First-principles data

initially clean monoclinic HfO$_{2}$($\bar{1}$11) with 10.7 O per nm² each replaced by 2 F, reaction O(surface) + F2(g) → 2 F(surface) + 1/2 O2(g), 1.31 nm² slab cell | rev-vdW-DF2//r2SCAN+rVV10 (remark: not checked against measurements; a rebuilt layer, which a real surface needn't reach) | ΔE$_{r}$ averaged over coverage from 0 to this value -4.44 eV
hydroxylated rutile SnO2(110), with 4.7 terminal OH and 4.7 bridging OH per nm², after adsorbing 0.8 HCl per nm², reaction HCl(g) → HCl(surface, split or whole), 1.29 nm² cell | HSE06//r2SCAN+rVV10 (remark: not checked against measurements; sensitive to the slab's thickness) | ΔE$_{r}$ averaged over coverage from 0 to this value -0.91 eV
S adsorbed on clean Cu(110), coverage 1.4 nm⁻², reaction S(g) → S(surface), 0.72 nm² slab cell | RPBE//r2SCAN+rVV10 (remark: r2SCAN+rVV10 missed its lab check) | ΔE$_{r}$ averaged over coverage from 0 to this value -4.30 eV
O adsorbed on clean Pt(111), coverage 1.2 nm⁻², reaction 1/2 O2(g) → O(surface), 0.80 nm² slab cell | r2SCAN+rVV10 (remark: this method missed its lab check; r2SCAN+rVV10's magnetism here may be an artefact) | ΔE$_{r}$ averaged over coverage from 0 to this value -1.34 eV
hydroxylated MgO(111) surface (13.1 bridging OH per nm²) after adsorption of 2.2 HF per nm², reaction HF(g) → HF(surface, split or whole), 0.92 nm² slab cell | RPBE//r2SCAN+rVV10 (remark: not checked against measurements; a rebuilt layer, which a real surface needn't reach) | ΔE$_{r}$ averaged over coverage from 0 to this value -1.29 eV | mean reaction energy between 1.1 nm⁻² and this coverage -1.25 eV
rearranged form of bare β-Ga2O3(010), after replacing 0.7 O per nm² by 2 F each, reaction O(surface) + 2 HF(g) → 2 F(surface) + H2O(g), 1.37 nm² cell | RPA@PBEsol//r2SCAN+rVV10 (remark: not checked against measurements; a rebuilt layer, which a real surface needn't reach) | ΔE$_{r}$ averaged over coverage from 0 to this value -2.25 eV
clean RuAl(110) surface after uptake of 4.0 N atoms/nm², reaction 1/2 N2(g) → N(surface), 1.00 nm² slab cell | RPBE//r2SCAN+rVV10 (remark: r2SCAN+rVV10 missed its lab check; r2SCAN+rVV10's magnetism here may be an artefact) | ΔE$_{r}$ averaged over coverage from 0 to this value -0.34 eV | mean reaction energy between 1.0 nm⁻² and this coverage -0.31 eV
silicon (100)-(2×1) with a single hydrogen on each dimer atom, after adsorbing 2.5 HF per square nanometre, reaction HF(g) → HF(surface, split or whole), 1.18 nm² slab cell | RPBE//r2SCAN+rVV10 (remark: r2SCAN+rVV10 missed its lab check on metals; a rebuilt layer, which a real surface needn't reach) | ΔE$_{r}$ averaged over coverage from 0 to this value -0.81 eV | mean reaction energy between 1.7 nm⁻² and this coverage -0.66 eV
rearranged form of bare C54-TiSi2(001), after adsorbing 5.1 H per nm², reaction H(g) → H(surface), 1.57 nm² slab cell | r2SCAN+rVV10 (remark: not checked against measurements) | ΔE$_{r}$ averaged over coverage from 0 to this value -2.54 eV
S adsorbed on clean Al(110), coverage 17.8 nm⁻², reaction H2S(g) → S(surface) + H2(g), 0.90 nm² slab cell | rev-vdW-DF2//r2SCAN+rVV10 (remark: r2SCAN+rVV10 missed its lab check; a rebuilt layer, which a real surface needn't reach) | ΔE$_{r}$ averaged over coverage from 0 to this value -1.79 eV
initially bare amorphous InGaZnO$_{4}$ surface at an adsorbed HBr coverage of 6.0 nm⁻², reaction HBr(g) → HBr(surface, split or whole), 1.16 nm² slab cell | rev-vdW-DF2//r2SCAN+rVV10 (remark: not checked against measurements; a rebuilt layer, which a real surface needn't reach; one patch of a glass that a learned potential made) | ΔE$_{r}$ averaged over coverage from 0 to this value -1.86 eV | mean reaction energy between 3.4 nm⁻² and this coverage -1.30 eV
previously adsorbate-free (110) face of InP loaded with 8.2 HCl per square nanometer, reaction HCl(g) → HCl(surface, split or whole), 1.47 nm² slab cell | rev-vdW-DF2//r2SCAN+rVV10 (remark: r2SCAN+rVV10 missed its lab check on metals; a rebuilt layer, which a real surface needn't reach) | ΔE$_{r}$ averaged over coverage from 0 to this value -1.02 eV | mean reaction energy between 6.1 nm⁻² and this coverage -0.59 eV
germanium (100) surface, initially bare with p(2×2) buckled dimers, with 18.8 × 10¹⁴ O atoms/cm² adsorbed, reaction O(g) → O(surface), 1.28 nm² slab cell | HSE06//r2SCAN+rVV10 (remark: r2SCAN+rVV10 missed its lab check on metals; a rebuilt layer, which a real surface needn't reach) | ΔE$_{r}$ averaged over coverage from 0 to this value -5.29 eV
I adsorbed on clean Ag(111), coverage 3.5 nm⁻², reaction 1/2 I2(g) → I(surface), 0.86 nm² slab cell | r2SCAN+rVV10 (remark: this method missed its lab check) | ΔE$_{r}$ averaged over coverage from 0 to this value -1.87 eV | mean reaction energy between 1.2 nm⁻² and this coverage -1.88 eV
OH-covered am-Al$_{2}$O$_{3}$ in a rearranged geometry, with 1.8 × 10¹⁴ OH/cm² replaced by Cl, reaction OH(surface) + HCl(g) → Cl(surface) + H2O(g), 1.11 nm² slab cell | r2SCAN+rVV10 (remark: not checked against measurements; a rebuilt layer, which a real surface needn't reach; one patch of a glass that a learned potential made) | ΔE$_{r}$ averaged over coverage from 0 to this value -0.23 eV | mean reaction energy between 0.9 nm⁻² and this coverage -0.07 eV
rearranged form of amorphous Si3N4 with NH2 and NH, after replacing 1.7 NH2 per nm² by Cl, reaction NH2(surface) + 1/2 Cl2(g) → Cl(surface) + 1/2 N2(g) + H2(g), 1.16 nm² cell | RPBE//r2SCAN+rVV10 (remark: not checked against measurements; its edge-sharing tetrahedra may be unusually reactive; one patch of a glass that a learned potential made) | ΔE$_{r}$ averaged over coverage from 0 to this value -0.61 eV
a-SiO$_{2}$ (free OH termination) + 0.7 HF(ads)/nm² in a rearranged geometry, reaction HF(g) → HF(surface, split or whole), 1.45 nm² slab cell | HSE06//r2SCAN+rVV10 (remark: not checked against measurements; a rebuilt layer, which a real surface needn't reach; its edge-sharing tetrahedra may be unusually reactive; one patch of a glass that a learned potential made) | ΔE$_{r}$ averaged over coverage from 0 to this value -2.07 eV
initially bare GaN(10-10), after replacing 1.0 N per nm² by 3 Cl each, reaction N(surface) + 3 HCl(g) → 3 Cl(surface) + NH3(g), 0.99 nm² cell | rev-vdW-DF2//r2SCAN+rVV10 (remark: not checked against measurements) | ΔE$_{r}$ averaged over coverage from 0 to this value -4.16 eV
clean NiAl(110) surface after uptake of 4.3 N atoms/nm², reaction 1/2 N2(g) → N(surface), 0.92 nm² slab cell | r2SCAN+rVV10 (remark: this method missed its lab check; a rebuilt layer, which a real surface needn't reach) | ΔE$_{r}$ averaged over coverage from 0 to this value -0.33 eV | mean reaction energy between 1.1 nm⁻² and this coverage -0.26 eV
initially bare TiN(100), after replacing 5.6 N per nm² by 3 Cl each, reaction N(surface) + 3/2 Cl2(g) → 3 Cl(surface) + 1/2 N2(g), 0.71 nm² slab cell | RPBE//r2SCAN+rVV10 (remark: not checked against measurements; a rebuilt layer, which a real surface needn't reach) | ΔE$_{r}$ averaged over coverage from 0 to this value -2.99 eV
H adsorbed on clean Mo(110), coverage 1.2 nm⁻², reaction 1/2 H2(g) → H(surface), 0.84 nm² slab cell | RPBE//r2SCAN+rVV10 (remark: r2SCAN+rVV10 missed its lab check) | ΔE$_{r}$ averaged over coverage from 0 to this value -0.58 eV
initially bare Si0.5Ge0.5(100), with buckled dimers (p(2×2)), after adsorbing 4.9 F per nm², reaction HF(g) → F(surface) + 1/2 H2(g), 1.23 nm² cell | RPBE//r2SCAN+rVV10 (remark: r2SCAN+rVV10 missed its lab check on metals; a rebuilt layer, which a real surface needn't reach; one random arrangement of the alloy) | ΔE$_{r}$ averaged over coverage from 0 to this value -1.36 eV
4H-SiC(0001), with one H on each top Si atom, after adsorbing 2.0 O per nm², reaction O(g) → O(surface), 0.98 nm² slab cell | r2SCAN+rVV10 (remark: this method missed its lab check on metals; a rebuilt layer, which a real surface needn't reach; on the hexagonally stacked one of this polytype's two terraces) | ΔE$_{r}$ averaged over coverage from 0 to this value -6.38 eV
fluorinated rutile-type TiO$_{2}$(110) (restructured, F in on-top and bridging positions) after a surface uptake of 0.9 HF nm⁻², reaction HF(g) → HF(surface, split or whole), 1.15 nm² slab cell | HSE06//r2SCAN+rVV10 (remark: not checked against measurements; sensitive to the slab's thickness) | ΔE$_{r}$ averaged over coverage from 0 to this value -0.68 eV
fluorinated (0001) face of wurtzite-structure ZnO bearing 5.6 fluorine bridges per square nanometer, plus 2 fluorine atoms in place of each of 1.8 oxygen atoms per square nanometer, reaction O(surface) + F2(g) → 2 F(surface) + 1/2 O2(g), 1.08 nm² slab cell | rev-vdW-DF2//r2SCAN+rVV10 (remark: not checked against measurements; a rebuilt layer, which a real surface needn't reach; the polar slab has an unscreened field) | ΔE$_{r}$ averaged over coverage from 0 to this value -4.50 eV
AlN(10-10), with one NH2 on each top Al and one H on each top N, after replacing 2.2 NH2 per nm² by Cl, reaction NH2(surface) + 1/2 Cl2(g) → Cl(surface) + 1/2 N2(g) + H2(g), 0.93 nm² cell | HSE06//r2SCAN+rVV10 (remark: not checked against measurements) | ΔE$_{r}$ averaged over coverage from 0 to this value -0.91 eV
initially bare C-type (bixbyite) In$_{2}$O$_{3}$(111) after 2-for-1 substitution of Cl for O at 6.8 O sites per square nanometer, reaction O(surface) + Cl2(g) → 2 Cl(surface) + 1/2 O2(g), 1.78 nm² slab cell | r2SCAN+rVV10 (remark: not checked against measurements; a rebuilt layer, which a real surface needn't reach) | ΔE$_{r}$ averaged over coverage from 0 to this value -1.08 eV